When AlN (wurtzite), Sr content 12.5% and Hf content 12.5% of cation sites (stress-free, one quasi-random Al36Sr6Hf6N48 cell, uniform polarization reversal through the layered hexagonal structure) is calculated with HSE06 on r²SCAN+rVV10 geometries, the calculated band gap (at the transition state) is 2.8 eV.
We ran HSE06 on r²SCAN+rVV10 geometries on AlN (wurtzite), Li content 4.17% and Si content 8.33% of cation sites (stress-free, one quasi-random Al42Si4Li2N48 cell, uniform polarization reversal through the layered hexagonal structure) and found that its calculated band gap (at the transition state) is 4.5 eV.